optB86b-vdW on r2SCAN geometries predicts that solute Ru atoms in TaN in P-62m (rich limits from the elemental reference phases or the onset of spontaneous vacancy formation, neglecting secondary compound phases) (remark: the same calculation in r2SCAN missed its lab check; may not be converged with the cell's size; this route is in doubt) has a Q (V_Ta mechanism, equilibrium, Ta-rich, from the most stable site) of 6.35 eV and an equilibrium activation energy Q for diffusion via Ta vacancies in the N-rich limit, measured from its lowest-energy site of 3.67 eV.

DFT-r2SCAN predicts that dissolved V in TaSi2 in P6222 (rich limits set by the pure elements or spontaneous vacancies, ignoring other compounds) (remark: this method missed its lab check; this route is in doubt) has a Q (V_Ta mechanism, equilibrium, Ta-rich, from the most stable site) of 9.04 eV and an equilibrium activation energy Q for diffusion via Ta vacancies in the Si-rich limit, measured from its lowest-energy site of 7.66 eV.

optB86b-vdW on r2SCAN geometries gives solute Bi atoms in Ta₂N in P-31m (rich limits from the elemental reference phases or the onset of spontaneous vacancy formation, neglecting secondary compound phases) (remark: the same calculation in r2SCAN missed its lab check; this route is in doubt) a Q (V_Ta mechanism, equilibrium, Ta-rich, from the most stable site) of 5.39 eV and an equilibrium activation energy Q for diffusion via Ta vacancies in the N-rich limit, measured from its lowest-energy site of 3.84 eV.